Simulation summary

A surface Cu atom (bonded to 9 Cu, and to 2 C of the adsorbate; 0.1 Å below the adsorbate-free surface's top heavy atom) beside the adsorbed product of the step C5H5* → C5H4* + H* (earlier: Cp is adsorbed alone) on bare Cu(111) (coverage 1.14 per nm²) was studied in PBEsol ΔSCF on r2SCAN+rVV10 geometries (remark: its lab check passed, but had no case like this; the product may have lower forms), where its E<sub>B</sub>(Cu 2p3/2) (E<sub>F</sub> = 0, calibrated to one experimental line) equals 932.84 eV and its Cu 2p3/2 BE shift from the substrate signal equals 0.03 eV.